Computed values

formula & system & theory & total net spin on carbon atoms [electrons] & total net spin on silicon atoms [electrons] & total net spin on titanium atoms [electrons] \\
\hline
4H-silicon carbide & Ti$_{Si}$–C$_{Si}$ pair, 4H structure, complex on a Si k-site and a second Si k-site, net charge -1, spin state S = 1/2, approximate point group C1 & HSE06 hybrid DFT & 0.10 & 0.11 & 0.78 \\